DFT results

| Formula | Symmetry | System | Functional | Result |
|---|---|---|---|---|
| AgCd2AlSe4 | I-42m | (100) surface, 15.0 Å film | SCAN+rVV10 | conduction band minimum below the vacuum level 5.0 eV |
| Ni2AuZn | - | (100) film, about 8 Å thick (on the ordered crystal's own axes), with Cu for the outermost Au | hybrid DFT (HSE06) | largest on-site spin moment 0.969 μB |
| Fe7Co (110) | Fmmm | 4.0 Å thick film | DFT (r2SCAN) | electronic DOS in a window of about ±0.2 eV centered on the Fermi energy 0.915 states/eV per atom; spin polarization near E_F -67.70 %; largest on-site spin moment 3.089 μB |
| Sr5Sn3 | Fmmm | arsenic on the tin site (8-fold site), 1 of 12 replaced | DFT (PBEsol) | substitutional energy -0.5 eV |